{"formula": "MnCo2Zn4", "sg": "R-3m", "xc": "DFT (PBEsol)", "magnetic moment per atom [μ_B/atom]": 0.6}
{"formula": "cubic Co2HfSc", "sg": "#225", "xc": "hybrid DFT (HSE06)", "magnetic moment per atom [μ_B/atom]": 0.3}
{"formula": "cubic BCo3Ti", "sg": "#221", "case": "constrained to the ZrCo3B lattice", "xc": "r2SCAN+SOC", "remark": "doubtful", "magnetic moment per atom [μ_B/atom]": 0.6}
{"formula": "rock-salt chromium monocarbide", "case": "biaxial ε∥ = -1.6%, (110) plane", "xc": "r2SCAN+SOC", "magnetic moment per atom [μ_B/atom]": 0.9}
{"formula": "rhombohedral InMn2O6Sb", "sg": "#146", "xc": "hybrid DFT (HSE06)", "remark": "not the ground state", "magnetic moment per atom [μ_B/atom]": 1.0}
{"formula": "cubic MnNi4Sc", "sg": "#216", "xc": "LDA (VWN)", "magnetic moment per atom [μ_B/atom]": 0.9}
{"formula": "rhombohedral Co4Ga3Mn", "sg": "#166", "case": "-3.6% biaxial (0001) strain at constant perpendicular cell length", "xc": "DFT (r2SCAN)", "magnetic moment per atom [μ_B/atom]": 0.7}
{"formula": "ZrNb2ReS8", "sg": "P3m1", "xc": "DFT (LDA)", "remark": "doubtful", "magnetic moment per atom [μ_B/atom]": 0.0}
{"formula": "rhombohedral F6SrV", "sg": "#166", "xc": "revPBE0", "magnetic moment per atom [μ_B/atom]": 0.1}
{"formula": "monoclinic Se2Te2VZr", "sg": "#10", "case": "constrained to the ZrHfSe2Te2 lattice", "xc": "r2SCAN+rVV10", "magnetic moment per atom [μ_B/atom]": 0.2}
{"formula": "Sc2ZrTiIn2", "sg": "P-3m1", "xc": "optB86b-vdW", "magnetic moment per atom [μ_B/atom]": 0.4}
{"formula": "AlNiF6", "sg": "R-3", "case": "on the lattice of CrNiF6", "xc": "rMS-RPBEl", "magnetic moment per atom [μ_B/atom]": 0.1}
{"formula": "tetragonal Ga2LaMn2", "sg": "#139", "xc": "r2SCAN+rVV10", "remark": "not the ground state", "magnetic moment per atom [μ_B/atom]": 1.5}
{"formula": "cubic InOTi3", "sg": "#221", "xc": "DFT (PBEsol)", "magnetic moment per atom [μ_B/atom]": 0.3}
{"formula": "Mn5Hg3S8", "sg": "P3m1", "xc": "DFT (r2SCAN)", "remark": "not the ground state", "magnetic moment per atom [μ_B/atom]": 1.6}
{"formula": "monoclinic MoSe2Te2Ti", "sg": "#10", "case": "constrained to the HfTiSe2Te2 lattice", "xc": "DFT (LDA)", "magnetic moment per atom [μ_B/atom]": 0.0}